First-principles data

| formula | symmetry | system | measured | method | remark | result |
|---|---|---|---|---|---|---|
| fcc copper | - | no spin | Cu (Fm-3m): cohesive energy = 81.2 kcal/mol (at 0 K); Cu (cubic, Fm-3m): density = 8.92 g/cm³ (293 K) | DFT (r2SCAN) | - | ρ_calc 9.25 g/cc; cohesive energy (E_coh) 3.89 eV atom⁻¹; electronic density of states at the Fermi level N(E_F) 0.284 per eV per atom |
| magnesium zinc tin sulfide Mg3Zn12SnS16 | #217 | (100) surface plane | - | DFT (r2SCAN) | perhaps lowered by a distortion | E_surf 0.84 J m-2 |
| NeY16Hf4N20 | P-4 | no spin | - | DFT (r2SCAN) | - | cell volume per atom 13.9 Å³ per atom |
| cesium osmium oxide Cs4OsO4 | #12 | - | - | DFT (r2SCAN) | - | calculated E_g 0.89 eV |